{"formula": "CdAl3(BO3)4", "sg": "R32", "xc": "HSE06", "calculated gap of one spin [eV]": 6.42}
{"formula": "Ag2Cu2F5", "sg": "Cm", "xc": "HSE06", "calculated gap of one spin [eV]": 1.48}
{"formula": "SrIn(BO3)2", "sg": "R-3", "xc": "HSE06", "calculated gap of one spin [eV]": 6.26}
{"formula": "NTe2O7", "sg": "Pnma", "xc": "HSE06", "calculated gap of one spin [eV]": 4.58}